TaPdPt2 in I4/mmm, temperature: 1000 by PET-OMAD, anharmonic (SCPH), on a structure that the potential relaxed and DFT didn't -> minimum static SCPH frequency in the supercell at 1000 K with a machine-learning interatomic potential 36 cm^-1, static ω of the softest cell-doubling phonon (T = 1000 K, SCPH, ML potential) 77 cm^-1, static SCPH frequency of the lowest zone-center optical mode at 1000 K using an MLIP 116 cm^-1, degree of anharmonicity σ at 1000 K from SCPH with a machine-learning potential 0.30, MLIP-based SCPH volume V at T = 1000 K 15.56 Å³ per atom, MLIP-based SCPH lattice vibrational free energy at 1000 K -432.8 meV atom⁻¹